Calculated properties

One impact of a neutral 50 eV Ar atom on Si(111) with one CH3 on each top-layer Si atom (incident along the normal, on a line that passes 1.03 Å from H 2.3 Å above the top and 1.30 Å from H 2.3 Å above the top, slab at 0 K, at the moment of the greatest force on the projectile) was studied in RPBE on r2SCAN geometries (remark: not checked against measurements; one trajectory, not a mean), where its potential energy referenced to the undisturbed surface and a distant projectile equals 28.88 eV.